Crystal; Symmetry; Case; Method; Result
LaCo₂B₂; I4/mmm; ε_[001] = +1.5%, uniaxial; DFT (PBEsol); "density of states within about 0.2 eV of the Fermi level 0.449 states/eV per atom; energy relative to the unstrained cell 1.446 meV/atom; uniaxial stress, positive in tension 2.355 GPa"
LaZnAl₂Ga; I4mm; -; DFT (r2SCAN); density of states within about 0.2 eV of the Fermi level 0.276 states/eV per atom
ZnAg; Fd-3m; -; DFT (PBEsol); density of states within about 0.2 eV of the Fermi level 0.274 states/eV per atom
CaLaPd₂As₂; P-3m1; -; optB88-vdW; density of states within about 0.2 eV of the Fermi level 0.399 states/eV per atom